HSE06@PBE run on GeSi2O6 (space group C2, #5), (001) in-plane biaxial strain of -1.6% finished: calculated energy gap = 6.74 eV
PBE run on Al2YSc2N5 (space group R-3m, #166) finished: calculated energy gap = 0.42 eV
GFN1-xTB (tight binding) run on Mo2S3Se (space group P3m1, #156) (remark: doubtful: it relaxed to a cell whose proportions differ from the given one's by over 8%) finished: harmonic mean of the directional hole effective masses = 1.215 m₀
PBEsol run on PtCu (space group P63/mmc) finished: volume per atom = 13.4 A^3/atom
SevenNet-l3i5 (machine-learned potential) run on CdMg3F8 (space group P2/m, #10) finished: ΔE relative to the Pmmm configuration = -11.86 meV per atom
HSE06 run on MnTe (space group P63/mmc, #194) (remark: not the ground state) finished: net magnetic moment μ = 2.26 μB per atom
PBEsol run on Mg4CdO5 (space group I-4m2, #119) finished: unit-cell edge length a = 3.298 Å, unit-cell parameter c = 23.37 Å, volumetric mass density = 3.783 g/cm^3, average nearest-neighbor distance = 2.001 Å, shortest Cd–X distance (X in the first shell) = 2.187 Å, distance from Cd to its farthest first-shell neighbor = 2.187 Å
PBEsol run on GaInP2 (space group P3m1, #156) finished: volumetric mass density = 4.511 g/cm^3, average nearest-neighbor distance = 2.405 Å, unit-cell edge length a = 3.986 Å, unit-cell parameter c = 6.593 Å, average of the 4 shortest interatomic distances from the P site = 2.453 Å
MACE-MPA-0 (machine-learned potential) run on gamma-TiH (space group P42/mmc, #131), (001) in-plane biaxial strain of +2.4% finished: min. optical phonon freq. at Γ (imag. as negative) = 158.5 cm^-1
PBE+D3(BJ) run on W2MoReS8 (space group P3m1) finished: DOS near EF (about ±0.4 eV) = 0.250 states/eV per atom
LDA run on Hf2SeTe3 (space group P3m1) finished: DOS near EF (about ±0.2 eV) = 0.305 states/eV per atom
PET-MAD-S 1.6 (machine-learned potential) run on MoW2O9 (space group Cmmm, #65) finished: volume per atom = 14.9 A^3/atom
PBEsol run on rock-salt MgSe finished: average ε∞ = 6.710, mean long-wavelength refractive index = 2.590, ne − no = 0.000 [measured: electronic permittivity = 5.95 (rock-salt), refractive index = 2.44 (rock salt, at 589 nm)]
PBEsol run on Sn2SiGe3 (space group P3m1, #156) finished: DOS near EF (about ±0.2 eV) = 0.071 states/eV per atom
PBEsol run on Pt2Pd (space group Immm, #71), cell parameters taken from PdNi2 finished: average nearest-neighbor distance = 2.542 Å, average of the 12 shortest interatomic distances from the Pt site = 2.564 Å
LDA (VWN) run on TiP (space group P63/mmc, #194) finished: net magnetic moment μ = 0.00 μB per atom